DFT results

Ba2Mg12Al5 (R-3m) by r²SCAN → L* (CIELAB colour) 90, a* -1, colour coordinate b* 0.00, C*ab 1
monoclinic Au6 Hf2 Mg1 (No. 12) by r²SCAN → L* (CIELAB colour) 74, a* 0.00, colour coordinate b* -1, C*ab 1
orthorhombic Al3 Ir2 Sr1 (No. 63) by r²SCAN → L* (CIELAB colour) 74, a* 4, colour coordinate b* 5, C*ab 7
orthorhombic Al2 Ga3 La2 (No. 63) by r²SCAN → L* (CIELAB colour) 81, a* -1, colour coordinate b* 1, C*ab 1
tetragonal In1 Mg3 Pd12 (No. 123) by r²SCAN → L* (CIELAB colour) 81, a* 1, colour coordinate b* -3, C*ab 3
tetragonal Ga2 Rh1 V1 (No. 123) by r²SCAN → L* (CIELAB colour) 78, a* 0.00, colour coordinate b* 1, C*ab 1
hexagonal Ag3 In1 (No. 194) by r²SCAN → L* (CIELAB colour) 86, a* 3, colour coordinate b* 0.00, C*ab 3
La8AgGa2 (C2/m) by r²SCAN → L* (CIELAB colour) 84, a* 0.00, colour coordinate b* 1, C*ab 1
tetragonal Fe2 Ni1 U1 (No. 123) by r²SCAN → L* (CIELAB colour) 80, a* 1, colour coordinate b* 4, C*ab 4
tetragonal As2 Ba1 Cu6 (No. 123) by r²SCAN → L* (CIELAB colour) 74, a* -3, colour coordinate b* 7, C*ab 7
hexagonal Pd2 Sn1 (No. 194) by r²SCAN → L* (CIELAB colour) 76, a* 5, colour coordinate b* 5, C*ab 7
hexagonal B2 Ca1 La1 Ni8 (No. 191) by r²SCAN → L* (CIELAB colour) 82, a* -4, colour coordinate b* 6, C*ab 7